HSE06 on r²SCAN geometries run on In-Ga-O in the amorphous phase (In:Ga at. ratio 1:5), H atom (of a hydroxyl; nearest O at 0.989 and 1.76 Å; its O has Ga at 1.96 Å (which has 5 O), In at 2.13 Å (6 O)) at interstitial H (charge +1; as a hydroxyl; nearest metals Ga at 2.5 Å, Ga at 2.6 Å, In at 2.7 Å, Ga at 3.2 Å and Ga at 3.4 Å) (remark: such values missed their lab check, which had only other elements; a learned potential made the glass; includes a lasting rearrangement of the glass) finished: ²H C_Q = 0.220 MHz, asymmetry parameter of the nuclear quadrupole interaction = 0.12